First-principles data

Q: What does r2SCAN give for diffusion of the pair of substitutional Cl and a vacancy on Ir sites along the Σ5 (310)[001] symmetric tilt grain boundary in CsCl-type IrAl (remark: not checked against measurements; a lower path may exist)?
A: The diffusion barrier along [001] is 3.08 eV.